r²SCAN+rVV10//rev-vdW-DF2 predicts that the reaction SiF* → F* + Si* on Mo(321) (remark: the same calculation in rev-vdW-DF2 missed its lab check) has an activation barrier from the adsorbed reactant of 0.52 eV.

RPBE//rev-vdW-DF2 gives the reaction Ru(C6H6)(tmm)* → Ru(C6H6)* + tmm* on Ru(0001) (tmm: trimethylenemethane) (remark: the path may rise further; only an estimate, as no saddle converged; the reactant is unbound in this method, so this means little) an activation barrier from the adsorbed reactant of 2.47 eV.

optB88-vdW//rev-vdW-DF2 gives Rh(CH$_{3}$C(O)CHC(CH$_{2}$)O)(C$_{2}$H$_{4}$)$_{2}$* → Rh(C$_{2}$H$_{4}$)$_{2}$* + CH$_{3}$C(O)CHC(CH$_{2}$)O* on Rh(211) (remark: the same calculation in rev-vdW-DF2 missed its lab check) an activation barrier from the adsorbed reactant of 0.87 eV.